First-principles data

Task: estimate the r²SCAN+rVV10 result for the Fe-Pt-Ga compound FePt3Ga (C2/c).
Answer: volume 14.4 Å³ per atom

Task: estimate the HSE06 hybrid DFT result for the Hf-Ag-Zn compound HfAgZn (P-62m).
Answer: theoretical band gap 0.00 eV

Task: estimate the HSE06 hybrid DFT result for a Co-for-Nb substitution in niobium(V) oxide (Nb2O5) (P-1) (1 out of 8) (remark: doubtful: it includes the strain energy of another functional's geometry).
Answer: substitution energy 9.41 eV

Task: estimate the TM result for a neutral Mo-on-W antisite (site 3 of 3) in WMo (Amm2) (36-atom cell).
Answer: density of states within about 0.4 eV of the Fermi level 0.577 states/eV per atom

Task: estimate the r2SCAN meta-GGA result for Mo substituting for Nb (site 3 of 4) in Ta3Nb5P8 (Amm2) (1 in 10).
Answer: lattice constant a 3.333 Å, lattice constant b 6.649 Å, lattice constant c 22.79 Å, mean distance from the doped site to its 6 nearest neighbours 2.507 Å and change in volume per atom -0.735 %

Task: estimate the SevenNet-l3i5 (machine-learned potential) result for the Zn-Al compound Zn4Al3 (P63/m).
Answer: lowest optical phonon at the zone centre (negative if imaginary) 46.80 cm⁻¹

Task: estimate the PET-OMat-S (machine-learned potential) result for Mo3WPt8 (Immm).
Answer: transverse speed of sound in a polycrystal 2.143 km/s and elastic Debye temperature 287.5 K

Q: What does revTPSS give for cesium potassium molybdenum chloride (Cs2KMoCl6) (Fm-3m)?
A: The net magnetic moment is 0.30 μB per atom.

Task: estimate the BLYP result for the (010) face of Nb-Pd compound NbPd2 (Immm) (t_film = 11.7 Å).
Answer: density of states within about 0.2 eV of the Fermi level 0.862 states/eV per atom

Q: What does DFT-LDA give for a Mg-for-Ca substitution (site 1 of 2) in calcium aluminum silicide (Ca2Al3Si4) (P21) (1 out of 8) (remark: doubtful: it includes the strain energy of another functional's geometry)?
A: The substitution energy is 1.51 eV.

Task: estimate the r2SCAN meta-GGA result for As substituting for Sb in Ba2MgSbO6 (Fm-3m) (1 in 4).
Answer: lattice constant a 8.148 Å, mean distance from the doped site to its 6 nearest neighbours 1.847 Å and change in volume per atom -1.667 %

Q: What does MACE-MPA-0 (machine-learned potential) give for As substituting for Se in Cd2HgS2Se (Imm2) (1 in 5)?
A: The substitution energy is 1.09 eV.